Calculated properties

- gas-phase reaction PH2(SH) → PH2 + SH: a collision-limit estimate on CCSD(T)//PBE0-D3(BJ) (remark: not checked against measurements) log10(k∞,max/s⁻¹) at 200 °C -12.4, log10(k∞,max/s⁻¹) at 300 °C -7.2, log10(k∞,max/s⁻¹) at 400 °C -3.6
- gas-phase reaction [Lu(NH2)3]2 → 2 Lu(NH2)3: a collision-limit estimate on CCSD(T)//PBE0-D3(BJ) (remark: not checked against measurements) log10(k∞,max/s⁻¹) at 200 °C -12.4, log10(k∞,max/s⁻¹) at 300 °C -6.7, log10(k∞,max/s⁻¹) at 400 °C -2.7
- the gas-phase reaction SnH3(NHMe) → SnH3 + NHMe: a collision-limit estimate on ωB97M(2)//PBE0-D3(BJ) (remark: not checked against measurements) log10(k∞,max/s⁻¹) at 200 °C -13.1, log10(k∞,max/s⁻¹) at 300 °C -7.7, log10(k∞,max/s⁻¹) at 400 °C -3.9
- gas-phase reaction PCl2(SMe) → PCl2 + SMe: a collision-limit estimate on PBE0-D3(BJ) (remark: not checked against measurements) log10(k∞,max/s⁻¹) at 200 °C -9.3, log10(k∞,max/s⁻¹) at 300 °C -4.5, log10(k∞,max/s⁻¹) at 400 °C -1.0
- gas-phase reaction HfCp2(OH)2 → HfCp2(OH) + OH: a collision-limit estimate on ωB97M-V//PBE0-D3(BJ) (remark: not checked against measurements) log10(k∞,max/s⁻¹) at 200 °C -32.9, log10(k∞,max/s⁻¹) at 300 °C -23.9, log10(k∞,max/s⁻¹) at 400 °C -17.6
- gas-phase reaction SiH4 → SiH3 + H: a collision-limit estimate on PBE0-D3(BJ) (remark: not checked against measurements) log10(k∞,max/s⁻¹) at 200 °C -23.0, log10(k∞,max/s⁻¹) at 300 °C -16.0, log10(k∞,max/s⁻¹) at 400 °C -11.0
- gas-phase reaction Lu(NEtMe)3 → Lu(NEtMe)2 + NEtMe: a collision-limit estimate on ωB97M(2)//PBE0-D3(BJ) (remark: not checked against measurements) log10(k∞,max/s⁻¹) at 200 °C -17.1, log10(k∞,max/s⁻¹) at 300 °C -10.5, log10(k∞,max/s⁻¹) at 400 °C -5.8
- the gas-phase reaction [AlMe2Et]2 → 2 AlMe2Et: a collision-limit estimate on PBE0-D3(BJ) (remark: not checked against measurements) log10(k∞,max/s⁻¹) at 200 °C 11.3
- gas-phase reaction [InCl2(OEt)]2 → 2 InCl2(OEt): a collision-limit estimate on ωB97M-V//PBE0-D3(BJ) (remark: not checked against measurements) log10(k∞,max/s⁻¹) at 200 °C -6.7, log10(k∞,max/s⁻¹) at 300 °C -1.9, log10(k∞,max/s⁻¹) at 400 °C 1.4
- gas-phase reaction TeCl(OSiMe3) → TeCl + OSiMe3: a collision-limit estimate on PBE0-D3(BJ) (remark: not checked against measurements; spin-orbit coupling is treated only roughly) log10(k∞,max/s⁻¹) at 200 °C -11.2, log10(k∞,max/s⁻¹) at 300 °C -6.0, log10(k∞,max/s⁻¹) at 400 °C -2.4
- gas-phase reaction Si(NMe2) → Si + NMe2: a collision-limit estimate on r2SCAN-D4//PBE0-D3(BJ) (remark: not checked against measurements) log10(k∞,max/s⁻¹) at 200 °C -23.6, log10(k∞,max/s⁻¹) at 300 °C -16.5, log10(k∞,max/s⁻¹) at 400 °C -11.5
- gas-phase reaction Sn(NH2)4 → Sn(NH2)3 + NH2: a collision-limit estimate on r2SCAN-D4//PBE0-D3(BJ) (remark: not checked against measurements) log10(k∞,max/s⁻¹) at 200 °C -11.3, log10(k∞,max/s⁻¹) at 300 °C -6.1, log10(k∞,max/s⁻¹) at 400 °C -2.5
- gas-phase reaction TaCl5(NHMe2) → TaCl5 + HNMe2: a collision-limit estimate on r2SCAN-D4//PBE0-D3(BJ) (remark: not checked against measurements) log10(k∞,max/s⁻¹) at 200 °C 5.8, log10(k∞,max/s⁻¹) at 300 °C 8.0, log10(k∞,max/s⁻¹) at 400 °C 9.6
- gas-phase reaction SiCpCl3 → SiCpCl2 + Cl: a collision-limit estimate on ωB97M(2)//PBE0-D3(BJ) (remark: not checked against measurements) log10(k∞,max/s⁻¹) at 200 °C -34.1, log10(k∞,max/s⁻¹) at 300 °C -25.1, log10(k∞,max/s⁻¹) at 400 °C -18.9
- the gas-phase reaction TaCl5(NH3) → TaCl5 + NH3: a collision-limit estimate on r2SCAN-D4//PBE0-D3(BJ) (remark: not checked against measurements) log10(k∞,max/s⁻¹) at 200 °C 5.5, log10(k∞,max/s⁻¹) at 300 °C 7.6, log10(k∞,max/s⁻¹) at 400 °C 9.1
- gas-phase reaction [Bi(OH)3]2 → 2 Bi(OH)3: a collision-limit estimate on r2SCAN-D4//PBE0-D3(BJ) (remark: not checked against measurements) log10(k∞,max/s⁻¹) at 200 °C 9.5, log10(k∞,max/s⁻¹) at 300 °C 11.2, log10(k∞,max/s⁻¹) at 400 °C 12.4
- gas-phase reaction GeBr4 → GeBr3 + Br: a collision-limit estimate on ωB97M-V//PBE0-D3(BJ) (remark: not checked against measurements) log10(k∞,max/s⁻¹) at 200 °C -13.8, log10(k∞,max/s⁻¹) at 300 °C -8.3, log10(k∞,max/s⁻¹) at 400 °C -4.4
- the gas-phase reaction PbMe → Pb + Me: a collision-limit estimate on PBE0-D3(BJ) (remark: not checked against measurements; spin-orbit coupling is treated only roughly) log10(k∞,max/s⁻¹) at 200 °C -0.6, log10(k∞,max/s⁻¹) at 300 °C 2.2, log10(k∞,max/s⁻¹) at 400 °C 4.1
- gas-phase reaction InMe3(NCMe) → InMe3 + MeCN, NCMe: acetonitrile: a collision-limit estimate on CCSD(T)//PBE0-D3(BJ) (remark: not checked against measurements) log10(k∞,max/s⁻¹) at 200 °C 12.0, log10(k∞,max/s⁻¹) at 300 °C 12.9
- gas-phase reaction Co(CF3)(CO)4 → Co(CO)4 + CF3: a collision-limit estimate on PBE0-D3(BJ) (remark: not checked against measurements) log10(k∞,max/s⁻¹) at 200 °C -0.2, log10(k∞,max/s⁻¹) at 300 °C 3.3, log10(k∞,max/s⁻¹) at 400 °C 5.8
- gas-phase reaction In(dmamp)3 → In(dmamp)2 + dmamp, dmamp: 1-dimethylamino-2-methyl-2-propoxo: a collision-limit estimate on r2SCAN-D4//PBE0-D3(BJ) (remark: not checked against measurements) log10(k∞,max/s⁻¹) at 200 °C -11.1, log10(k∞,max/s⁻¹) at 300 °C -5.2, log10(k∞,max/s⁻¹) at 400 °C -1.0
- gas-phase reaction AlMe2(Me-amd) → AlMe2 + Me-amd, Me-amd: N,N'-dimethylacetamidinato: a collision-limit estimate on r2SCAN-D4//PBE0-D3(BJ) (remark: not checked against measurements) log10(k∞,max/s⁻¹) at 200 °C -32.5, log10(k∞,max/s⁻¹) at 300 °C -23.4, log10(k∞,max/s⁻¹) at 400 °C -16.9
- the gas-phase reaction Ti(OMe)3(SMe) → Ti(OMe)3 + SMe: a collision-limit estimate on CCSD(T)//PBE0-D3(BJ) (remark: not checked against measurements) log10(k∞,max/s⁻¹) at 200 °C -11.2, log10(k∞,max/s⁻¹) at 300 °C -5.7, log10(k∞,max/s⁻¹) at 400 °C -1.8
- the gas-phase reaction Mg(hmds)2 → Mg(hmds) + hmds, hmds: bis(trimethylsilyl)amido: a collision-limit estimate on PBE0-D3(BJ) (remark: not checked against measurements) log10(k∞,max/s⁻¹) at 200 °C -24.7, log10(k∞,max/s⁻¹) at 300 °C -16.9, log10(k∞,max/s⁻¹) at 400 °C -11.4
- gas-phase reaction Ti(NMe2)(OMe)3 → Ti(OMe)3 + NMe2: a collision-limit estimate on ωB97M-V//PBE0-D3(BJ) (remark: not checked against measurements; unsure, as CCSD(T) disagrees) log10(k∞,max/s⁻¹) at 200 °C -9.3, log10(k∞,max/s⁻¹) at 300 °C -3.9, log10(k∞,max/s⁻¹) at 400 °C -0.2
- gas-phase reaction TaF5(SMe2) → TaF5 + Me2S: a collision-limit estimate on r2SCAN-D4//PBE0-D3(BJ) (remark: not checked against measurements) log10(k∞,max/s⁻¹) at 200 °C 7.4, log10(k∞,max/s⁻¹) at 300 °C 9.2, log10(k∞,max/s⁻¹) at 400 °C 10.5
- gas-phase reaction SnMe3(OSiH3) → SnMe3 + OSiH3: a collision-limit estimate on r2SCAN-D4//PBE0-D3(BJ) (remark: not checked against measurements) log10(k∞,max/s⁻¹) at 200 °C -26.6, log10(k∞,max/s⁻¹) at 300 °C -18.8, log10(k∞,max/s⁻¹) at 400 °C -13.3
- gas-phase reaction TiCl3(OAc) → TiCl3 + OAc: a collision-limit estimate on r2SCAN-D4//PBE0-D3(BJ) (remark: not checked against measurements) log10(k∞,max/s⁻¹) at 200 °C -23.8, log10(k∞,max/s⁻¹) at 300 °C -16.3, log10(k∞,max/s⁻¹) at 400 °C -11.1
- gas-phase reaction SeMe(hmds) → SeMe + hmds, hmds: bis(trimethylsilyl)amido: a collision-limit estimate on ωB97M-V//PBE0-D3(BJ) (remark: not checked against measurements) log10(k∞,max/s⁻¹) at 200 °C -8.4, log10(k∞,max/s⁻¹) at 300 °C -3.5, log10(k∞,max/s⁻¹) at 400 °C 0.0
- the gas-phase reaction Zn(dmp)2 → Zn(dmp) + dmp, dmp: 3-dimethylaminopropyl: a collision-limit estimate on ωB97M-V//PBE0-D3(BJ) (remark: not checked against measurements) log10(k∞,max/s⁻¹) at 200 °C -14.3, log10(k∞,max/s⁻¹) at 300 °C -7.9, log10(k∞,max/s⁻¹) at 400 °C -3.5
- gas-phase reaction Si(NMe2)2(OiPr)2 → Si(NMe2)(OiPr)2 + NMe2: a collision-limit estimate on ωB97M(2)//PBE0-D3(BJ) (remark: not checked against measurements) log10(k∞,max/s⁻¹) at 200 °C -27.1, log10(k∞,max/s⁻¹) at 300 °C -18.8, log10(k∞,max/s⁻¹) at 400 °C -12.9
- the gas-phase reaction Zr(NEt2)(OMe)3 → Zr(NEt2)(OMe)2 + OMe: a collision-limit estimate on r2SCAN-D4//PBE0-D3(BJ) (remark: not checked against measurements) log10(k∞,max/s⁻¹) at 200 °C -29.6, log10(k∞,max/s⁻¹) at 300 °C -21.0, log10(k∞,max/s⁻¹) at 400 °C -15.0